First-principles data

Formula; System; Functional; Remark; Result
polar o-phase (Pca21) Hf0.5Zr0.5O2 (110) film with 3 layers of metal ions and vacuum on both sides; c-axis polarization, alternating hafnium and zirconium planes, uncovered surfaces; HSE06 on r2SCAN+rVV10 geometries; "not checked against measurements; it may have no barrier to the lower form; only metastable; the k-mesh can miss a band edge"; "electron affinity (EA) from the bulk conduction band minimum, higher-vacuum-level face 0.84 eV; χ (bulk CBM, lower-E_vac side) 0.81 eV"
unsupported 10-cation-layer HfO2 (-111) slab cleaved from the monoclinic P21/c phase; pristine surface; one-shot HSE06 on r2SCAN+rVV10 orbitals and geometries; "not checked against measurements; the k-mesh can miss a band edge"; mean electron affinity χ of the two faces, referenced to the bulk conduction band minimum 2.28 eV
a free-standing (010) film of 8 cation layers cut from monoclinic (P21/c) ZrO2; bare; HSE06 on r2SCAN+rVV10 geometries; "not checked against measurements; the k-mesh can miss a band edge"; mean electron affinity χ of the two faces, referenced to the bulk conduction band minimum 3.59 eV
I41/amd TiO2 (anatase) as a freestanding (101) slab 4 cation layers thick; pristine surfaces, 2D lattice optimized, areas of the initial as-cut cell; HSE06 on r2SCAN+rVV10 geometries; "not checked against measurements; the k-mesh can miss a band edge"; mean electron affinity χ of the two faces, referenced to the bulk conduction band minimum 4.75 eV